Calculated properties

Calculations on a (101) slab of Hf4ZnGa in P4/mcc, No. 124 (4.0 Å film) with rev-vdW-DF2 yield a DOS within ~0.2 eV of E_F of 1.167 states/eV per atom.
With hybrid DFT (HSE06), we obtain for a (101) slab of RuCo4Si5 in P4/mmm, No. 123 (11.1 Å film) a DOS within ~0.2 eV of E_F of 0.230 states/eV per atom, a DOS spin polarization near E_F of -3.58 % and a highest spin magnetic moment among all atomic sites of 1.243 μ_B.
Calculations on a (100) slab of AuAg2SiSe4 in I-42m, No. 121 (5.8 Å film) with DFT (r2SCAN) yield a DOS within ~0.2 eV of E_F of 0.825 states/eV per atom.
With DFT (PBEsol), we obtain for a (100) slab of TaW5 in C2/m, No. 12 (19.0 Å film) a DOS within ~0.2 eV of E_F of 0.573 states/eV per atom.
Calculations on MnAuAg in I4mm, No. 107 with DFT (r2SCAN) yield a DOS within ~0.2 eV of E_F of 0.295 states/eV per atom, an average v_F of 8.620 10⁵ m/s, a DOS spin polarization near E_F of -11.27 % and a highest spin magnetic moment among all atomic sites of 4.067 μ_B.
With HSE03, we obtain for Ti5Te in Cmmm, No. 65 a DOS within ~0.2 eV of E_F of 0.855 states/eV per atom.
With hybrid DFT (HSE06), we obtain for the (100) surface of Ba2TaAs3 in Cmcm (19.2 Å film) (remark: doubtful) a DOS within ~0.2 eV of E_F of 0.239 states/eV per atom.
With DFT (PBEsol), we obtain for a (010) slab of K2N2Cl in C2/m, No. 12 (10.5 Å film) a DOS within ~0.2 eV of E_F of 0.632 states/eV per atom.
With DFT (PBEsol), we obtain for a (100) slab of ErFe2Si2 in I4/mmm, No. 139 (7.8 Å film) (remark: doubtful) a DOS within ~0.2 eV of E_F of 2.167 states/eV per atom.
Calculations on a (10-10) slab of ScZn2 in P6_3/mmc, No. 194 (13.5 Å film) with vdW-DF-C09 yield a DOS within ~0.2 eV of E_F of 0.915 states/eV per atom.
Calculations on a (100) slab of Co3Pt3Ni2 in Immm, No. 71 (5.4 Å film) with hybrid DFT (HSE06) yield a DOS within ~0.2 eV of E_F of 0.325 states/eV per atom, a DOS spin polarization near E_F of -3.60 % and a highest spin magnetic moment among all atomic sites of 2.454 μ_B.
With hybrid DFT (HSE06), we obtain for the (001) surface of TiV3 in Cmcm (8.4 Å film) a DOS within ~0.2 eV of E_F of 0.879 states/eV per atom.